First-principles data

When GaNi4La2Si3 [No. 115] is calculated with r2SCAN-L (remark: doubtful: it includes the strain energy of another functional's geometry), the energy of formation is -0.71 eV/atom. When C19Cr2Fe3O19Sb2 [No. 2] (-1% uniaxial strain along [010]) is calculated with HSE06 hybrid DFT, the calculated band gap is 2.79 eV.